DFT results

- AgHf2 in I4/mmm, #139, (001)-oriented surface, 5.9 Å thick: PBE (remark: doubtful: it includes the strain energy of another functional's geometry) surface energy σ 2.74 J/m^2